First-principles data

Compound, Symmetry, System, Method, Result
Ba2MoTcO6, Fm-3m, "u: 4.2, double counting: following, bands: r2scan, kelvin: 600", "r2SCAN+DMFT at 600 K with U = 4.2 eV, paramagnetic", gap in the paramagnetic DMFT spectral function 0.0 eV; largest long-lived local moment along one axis in paramagnetic DMFT 1.67 Bohr magnetons; largest DMFT instantaneous local moment m_inst along the spin quantisation axis 2.29 Bohr magnetons
K3Ca2Ni4Fe2O16, P-3m1, "double counting: following, bands: r2scan, kelvin: 600", "r2SCAN+DMFT at 600 K, paramagnetic", gap in the paramagnetic DMFT spectral function 0.0 eV; DMFT persistent local moment 1.58 Bohr magnetons; DMFT instantaneous local magnetic moment 2.2 Bohr magnetons
Y2MnAl3, R-3m, "double counting: fixed, bands: pbesol, kelvin: 600", "PBEsol+DMFT at 600 K with a fixed double counting, paramagnetic", gap in the paramagnetic DMFT spectral function 0.0 eV; largest long-lived local moment along one axis in paramagnetic DMFT 3.24 Bohr magnetons; largest DMFT instantaneous local moment m_inst along the spin quantisation axis 3.46 Bohr magnetons
Ti6Fe24AlSi17, Immm, "double counting: fixed, bands: pbesol, kelvin: 600", "PBEsol+DMFT at 600 K with a fixed double counting, paramagnetic", gap in the paramagnetic DMFT spectral function 0.0 eV; correlation-induced mass enhancement calculated with DMFT 1.20; Sommerfeld parameter γ per f.u. in dynamical mean-field theory (DMFT) 9.6 mJ/(mol K²); largest long-lived local moment along one axis in paramagnetic DMFT 0.07 Bohr magnetons; largest DMFT instantaneous local moment m_inst along the spin quantisation axis 1.58 Bohr magnetons
CrRh4, R-3m, "double counting: fixed, bands: pbesol, kelvin: 600", "PBEsol+DMFT at 600 K with a fixed double counting, paramagnetic", gap in the paramagnetic DMFT spectral function 0.0 eV; correlation-induced mass enhancement calculated with DMFT 1.52; Sommerfeld parameter γ per f.u. in dynamical mean-field theory (DMFT) 23.2 mJ/(mol K²); DMFT persistent local moment 1.18 Bohr magnetons; DMFT instantaneous local magnetic moment 2.48 Bohr magnetons
HfTaFe4Sn2, P4/mmm, "double counting: fixed, bands: r2scan, kelvin: 600", "r2SCAN+DMFT at 600 K with a fixed double counting, paramagnetic", gap in the paramagnetic DMFT spectral function 0.0 eV; largest long-lived local moment along one axis in paramagnetic DMFT 0.57 Bohr magnetons; largest DMFT instantaneous local moment m_inst along the spin quantisation axis 1.73 Bohr magnetons
Fe4CoPd3Al8, I4/mmm, "double counting: fixed, bands: pbesol, kelvin: 600", "PBEsol+DMFT at 600 K with a fixed double counting, paramagnetic", gap in the paramagnetic DMFT spectral function 0.0 eV; correlation-induced mass enhancement calculated with DMFT 2.04; Sommerfeld parameter γ per f.u. in dynamical mean-field theory (DMFT) 37.9 mJ/(mol K²); largest long-lived local moment along one axis in paramagnetic DMFT 0.88 Bohr magnetons; largest DMFT instantaneous local moment m_inst along the spin quantisation axis 1.85 Bohr magnetons
Ba2SrCu3O7, Pmmm, "double counting: following, bands: pbesol, kelvin: 600", "PBEsol+DMFT at 600 K, paramagnetic", gap in the paramagnetic DMFT spectral function 0.0 eV; correlation-induced mass enhancement calculated with DMFT 1.31; Sommerfeld parameter γ per f.u. in dynamical mean-field theory (DMFT) 7.5 mJ/(mol K²); largest long-lived local moment along one axis in paramagnetic DMFT 0.13 Bohr magnetons; largest DMFT instantaneous local moment m_inst along the spin quantisation axis 0.84 Bohr magnetons
Ti7Co3Zn2C7, P4/mmm, "double counting: fixed, bands: pbesol, kelvin: 600", "PBEsol+DMFT at 600 K with a fixed double counting, paramagnetic", gap in the paramagnetic DMFT spectral function 0.0 eV; correlation-induced mass enhancement calculated with DMFT 1.64; Sommerfeld parameter γ per f.u. in dynamical mean-field theory (DMFT) 36.8 mJ/(mol K²); largest long-lived local moment along one axis in paramagnetic DMFT 0.53 Bohr magnetons; largest DMFT instantaneous local moment m_inst along the spin quantisation axis 1.52 Bohr magnetons
FeNiAs2, P2_1/m, "j: 0.0, double counting: fixed, bands: r2scan, kelvin: 600", "r2SCAN+DMFT at 600 K with J = 0 eV and a fixed double counting, paramagnetic", gap in the paramagnetic DMFT spectral function 0.0 eV; correlation-induced mass enhancement calculated with DMFT 1.33; Sommerfeld parameter γ per f.u. in dynamical mean-field theory (DMFT) 9.4 mJ/(mol K²); largest long-lived local moment along one axis in paramagnetic DMFT 0.18 Bohr magnetons; largest DMFT instantaneous local moment m_inst along the spin quantisation axis 1.44 Bohr magnetons
Ti2Mn3Si, R-3m, "double counting: fixed, bands: pbesol, kelvin: 600", "PBEsol+DMFT at 600 K with a fixed double counting, paramagnetic", gap in the paramagnetic DMFT spectral function 0.0 eV; correlation-induced mass enhancement calculated with DMFT 1.80; Sommerfeld parameter γ per f.u. in dynamical mean-field theory (DMFT) 26.5 mJ/(mol K²); largest long-lived local moment along one axis in paramagnetic DMFT 0.78 Bohr magnetons; largest DMFT instantaneous local moment m_inst along the spin quantisation axis 2.18 Bohr magnetons
YThCrCoSi4, Pmmn, "double counting: fixed, bands: r2scan, kelvin: 600", "r2SCAN+DMFT at 600 K with a fixed double counting, paramagnetic", gap in the paramagnetic DMFT spectral function 0.0 eV; DMFT persistent local moment 1.95 Bohr magnetons; DMFT instantaneous local magnetic moment 2.71 Bohr magnetons